[r2SCAN] hexagonal Nb₃NiAl₃Si₂ (space group P6̄2m, no. 189): quadrupole coupling size (Ni) = 2.10 MHz, highest NQR line (Ni) = 1.05 MHz, field gradient Vzz (Al) = -1.01 ×10²¹ V/m², field gradient's asymmetry (Al) = 0.01, quadrupole coupling size (Al) = 3.59 MHz, highest NQR line (Al) = 1.08 MHz
[r2SCAN+rVV10] C13H21BrMgO (space group P-1): quadrupole coupling size (O) = 11.4 MHz, highest NQR line (O) = 3.14 MHz, field gradient Vzz (Br) = -10.1 ×10²¹ V/m², field gradient's asymmetry (Br) = 0.26, quadrupole coupling size (Br) = 75.8 MHz, highest NQR line (Br) = 38.3 MHz
[r2SCAN] LaIrCuGe2 (space group I-4m2): quadrupole coupling size (Cu) = 15.0 MHz, highest NQR line (Cu) = 7.52 MHz, field gradient Vzz (Ge) = 7.42 ×10²¹ V/m², field gradient's asymmetry (Ge) = 0.94, quadrupole coupling size (Ge) = 35.2 MHz, highest NQR line (Ge) = 5.42 MHz
[r2SCAN] η-Zr₃V₃N: quadrupole coupling size (N) = 0.203 MHz, highest NQR line (N) = 0.183 MHz
[r2SCAN+rVV10] monoclinic RbKGeS₃ (space group C2/m, no. 12): quadrupole coupling size (K) = 1.30 MHz, highest NQR line (K) = 0.739 MHz, field gradient Vzz (Ge) = -9.33 ×10²¹ V/m², field gradient's asymmetry (Ge) = 0.79, quadrupole coupling size (Ge) = 44.2 MHz, highest NQR line (Ge) = 6.99 MHz
[r2SCAN] monoclinic Sc₄GeAs₂S (space group P2/m, no. 10): quadrupole coupling size (S) = 1.57 MHz, highest NQR line (S) = 0.829 MHz
[r2SCAN+rVV10] orthorhombic TlAgThSe₃ (space group Cmcm, no. 63): quadrupole coupling size (Th) = 1018 MHz, highest NQR line (Th) = 275 MHz
[r2SCAN] tetragonal SrCuNb₂O₆F (space group I4̄m2, no. 119): quadrupole coupling size (Cu) = 30.1 MHz, highest NQR line (Cu) = 15.0 MHz, field gradient Vzz (Nb) = 5.64 ×10²¹ V/m², field gradient's asymmetry (Nb) = 0.89, quadrupole coupling size (Nb) = 43.6 MHz, highest NQR line (Nb) = 6.79 MHz
[r2SCAN] rhombohedral Mg₂Sc₃VS₈ (space group R3̄m, no. 166): quadrupole coupling size (Sc) = 3.94 MHz, highest NQR line (Sc) = 0.840 MHz, field gradient Vzz (V) = 6.42 ×10²¹ V/m², field gradient's asymmetry (V) = 0.73, quadrupole coupling size (V) = 8.08 MHz, highest NQR line (V) = 1.63 MHz
[r2SCAN+U] cubic Ba₄Cu₃SnO₉ (space group Pm3̄n, no. 223): quadrupole coupling size (Cu) = 19.5 MHz, highest NQR line (Cu) = 9.80 MHz, field gradient Vzz (Sn) = 0.091 ×10²¹ V/m², field gradient's asymmetry (Sn) = 0.02
[r2SCAN] Pd6InSb (space group P4/mmm): quadrupole coupling size (Sb) = 2.66 MHz, highest NQR line (Sb) = 0.799 MHz
[r2SCAN] monoclinic HfZr₂TiN₄ (space group P2/m, no. 10): quadrupole coupling size (Ti) = 1.25 MHz, highest NQR line (Ti) = 0.265 MHz